Computed values

HSE06 gives La$_{5}$Ga$_{2}$ in Ibam a density of states N(E) averaged over approximately E$_{F}$ ± 0.4 eV of 0.882 states/eV per atom. r²SCAN predicts that Nb$_{2}$MoCu in P4/mmm has a density of states N(E) averaged over approximately E$_{F}$ ± 0.4 eV of 0.732 states/eV per atom. GGA-PBEsol predicts that the point defect Pb$_{\mathrm{In}}$ in InGaB$_{2}$P$_{4}$ in Amm2 (sublattice concentration 1/4) has a density of states N(E) averaged over approximately E$_{F}$ ± 0.4 eV of 0.160 states/eV per atom. SOGGA gives the point defect Ag$_{\mathrm{Au}}$ in AuCu$_{4}$Sn$_{3}$ in Pmm2 (sublattice concentration 1/4) a density of states N(E) averaged over approximately E$_{F}$ ± 0.4 eV of 0.408 states/eV per atom. r²SCAN gives the point defect Rh$_{\mathrm{V}}$ in D022 VAl$_{3}$ (sublattice concentration 1/9) a density of states N(E) averaged over approximately E$_{F}$ ± 0.4 eV of 0.251 states/eV per atom. LDA predicts that Ba5V5O14 in P-3m1 has a density of states N(E) averaged over approximately E$_{F}$ ± 0.4 eV of 0.430 states/eV per atom, a spin polarisation of the electronic states near the Fermi level of 30.68 % and a highest spin moment of any atom of 1.581 Bohr magnetons. HSE06 gives the point defect In$_{\mathrm{Pd}}$ (11-fold site) in Pd$_{5}$AuAs in P4/mmm (sublattice concentration 1/20) a density of states N(E) averaged over approximately E$_{F}$ ± 0.4 eV of 0.344 states/eV per atom. optB88-vdW gives Hf$_{2}$IrNi$_{3}$Si$_{4}$ in P$\bar{4}$m2 a density of states N(E) averaged over approximately E$_{F}$ ± 0.4 eV of 0.352 states/eV per atom. r²SCAN gives a neutral Au vacancy (site 3 of 3) in Hf3Au5 in P4/mmm (32-atom cell) a density of states N(E) averaged over approximately E$_{F}$ ± 0.4 eV of 0.506 states/eV per atom. r²SCAN+rVV10 predicts that the point defect Cr$_{\mathrm{Nb}}$ in HfNb$_{2}$AlC$_{2}$ in P6$_{3}$/mmc (25% Cr doping) has a density of states N(E) averaged over approximately E$_{F}$ ± 0.4 eV of 0.301 states/eV per atom, a spin polarisation of the electronic states near the Fermi level of 20.93 %, a net spin magnetic moment per cell of 2.535 Bohr magnetons and a highest spin moment of any atom of 2.281 Bohr magnetons. HSE06 gives Hf$_{5}$GaSb$_{3}$ in P6$_{3}$/mcm a density of states N(E) averaged over approximately E$_{F}$ ± 0.4 eV of 0.325 states/eV per atom. GGA-PBEsol predicts that the point defect v$_{\mathrm{Bi}}^{×}$ in Sc$_{10}$Ga$_{3}$Bi$_{3}$ in P$\bar{6}$2m (32 atoms per supercell) has a density of states N(E) averaged over approximately E$_{F}$ ± 0.4 eV of 0.915 states/eV per atom.